## substitutional W on the Si site at the Si-terminated CoSi2(111)/Ta-terminated WC-type TaN(0001) coincidence interface, most favorable segregation site, 1 solute per 0.86 nm², supercell with 7:12 surface cells, rotation angle 10.9°, in-plane strains in TaN of -2.2% and -2.2%
r²SCAN results
remark: an idealized interface, with no sites tried inside the TaN
shortest W-Si distance from the solute: 2.42 Å
shortest W-Co distance from the solute: 2.69 Å
Bader charge of the W solute: 0.42 e
Voronoi volume of the W solute: 13.1 Å³